DFT results

HSE06-D3(BJ)//r²SCAN+rVV10 with a ωB97M-V cluster correction predicts that the etch step (*O)SnF3 + HF(g) → *OH + SnF4(g) (HF breaking the last Sn-O back bond; once the site has reacted with 2 HF; Sn in place of the reacting Si atom; the site also has a dative bond to *OH) on hydroxylated (101) face of α-cristobalite (SiO2) bearing 4.9 Q³ silanols per nm² (1.63 nm² supercell) (remark: r2SCAN+rVV10 missed its lab check on barriers) has a barrier height ΔE‡ above the adsorbed pre-reaction complex of 0.93 eV, a transition-state energy relative to the separated reactants of 0.33 eV, a reverse barrier from an intermediate of 0.37 eV and a largest forward energy span between any two states of the reaction profile, including desorption of 1.75 eV.
RPBE//r²SCAN+rVV10 gives the reaction Ge2H6(g) + Cl* → GeH3* + GeH3Cl(g) (exchange with a surface group; the two bonds swap partners) at a surface Ge atom on Ge(110) surface with Cl termination (surface cell area 1.36 nm²) (remark: not checked against measurements; a higher saddle may lie on the way; includes the strain of a crowded layer; other bonds change too; the products lie above the transition state; the saddle covers only a later part of the step) a ΔE‡ (from the adsorbed state) of -0.20 eV, a transition-state energy relative to the separated reactants of -0.06 eV and a maximum uphill energy along the full pathway through desorption, from any state to any later one of 0.14 eV.
rev-vdW-DF2//r²SCAN+rVV10 gives the etch step (*Si)(*SiF)SiF2 + HCl(g) → (*Si)SiClF2 + *SiHF (HCl breaking the Si-Si chain bond; once the site has reacted with 1 F2) on Si(110), with one F on each top Si atom (1.25 nm² cell) (remark: r2SCAN+rVV10 missed its lab check on barriers) a barrier height ΔE‡ above the adsorbed pre-reaction complex of 1.56 eV, a transition-state energy relative to the separated reactants of 1.33 eV, a reverse barrier of 1.60 eV and an overall E_a (max. rise from any state to a later state) of 1.56 eV.
r²SCAN+rVV10 predicts that the etch step (*N)2(*NH)SiF + HF(g) + HF(g) → (*N)(*NH)SiF2 + *NH + HF(g) (HF breaking the Si-N back bond (to *N), with a second HF as the proton's relay) on amorphous Si3N4 with 4.3 NH2 and 4.3 NH per nm² (at the Si that starts bonded to F at 1.61, N at 1.70, N at 1.78 and N at 1.82 Å, whose 1.78 Å bond breaks, 1.16 nm² cell) (remark: this method missed its lab check on barriers; a higher saddle may lie on the way; a proton is already shared or passed in the adsorbed state; its edge-sharing tetrahedra may be unusually reactive; one patch of a glass that a learned potential made; one site of one small amorphous model; the surface is metastable, as it has a lower form) has a barrier height ΔE‡ above the adsorbed pre-reaction complex of 1.59 eV.
HSE06-D3(BJ)//r²SCAN+rVV10 predicts that the etch step Cl2(g) → Cl (on a further Ge) + Cl (on a further Si), with the surface's Ge-Si parted (the first reaction of Cl2 near the Si-Ge dimer bond of (*GeH)(*Si)2SiH) on dimerized Si0.5Ge0.5(100)-(2×1) with all dimer atoms singly capped by hydrogen (at a site with one Si that starts bonded to H at 1.49, Si at 2.35, Si at 2.36 and Ge at 2.46 Å, 1.22 nm² cell) (remark: r2SCAN+rVV10 missed its lab check on barriers; a lower path may exist; another bond may react more easily; one random arrangement of the alloy) has a barrier height ΔE‡ above the adsorbed pre-reaction complex of 0.52 eV, a transition-state energy relative to the separated reactants of 0.27 eV, a reverse barrier of 3.44 eV and an overall E_a (max. rise from any state to a later state) of 0.52 eV.
ωB97M-V//r²SCAN+rVV10 gives the reaction Cl* + H* → HCl(g) (recombinative desorption) at two bonded surface atoms (Ga-Cl and As-H) on otherwise clean GaAs(111)A (2×2) (surface cell area 1.66 nm²) (remark: r2SCAN+rVV10 missed its lab check on barriers) an E_a of 1.37 eV and a reverse barrier from the adsorbed products of 0.54 eV.